First-principles data

gas-phase silyl group transfer between NbI5 and SiH2Cl2 producing Nb(SiHCl2)I4 and HI / transition-state theory with Eckart tunneling on PBE0-D3(BJ)//ωB97X-D3(BJ) (remark: not checked against measurements) / log10 of the bimolecular rate constant in cm³/(molecule·s) at 100 °C (high-pressure limit) -26.2 / log10 of the bimolecular rate constant in cm³/(molecule·s) at 200 °C (high-pressure limit) -24.0 / log10 of the bimolecular rate constant in cm³/(molecule·s) at 300 °C (high-pressure limit) -22.5 / log10 of the bimolecular rate constant in cm³/(molecule·s) at 400 °C (high-pressure limit) -21.4
the gas-phase protolysis Al(C2H5)2(CH3O) + CH3OH → Al(C2H5)(CH3O)2 + C2H6 / transition-state theory with Eckart tunneling on PW6B95-D3(BJ)//ωB97X-D3(BJ) (remark: the same calculation in ωB97M-V missed its lab check on rates; overstated, as the saddle lies below the reactants) / log10 of the bimolecular rate constant in cm³/(molecule·s) at 100 °C (high-pressure limit) -13.0 / log10 of the bimolecular rate constant in cm³/(molecule·s) at 200 °C (high-pressure limit) -13.4 / log10 of the bimolecular rate constant in cm³/(molecule·s) at 300 °C (high-pressure limit) -13.6 / log10 of the bimolecular rate constant in cm³/(molecule·s) at 400 °C (high-pressure limit) -13.7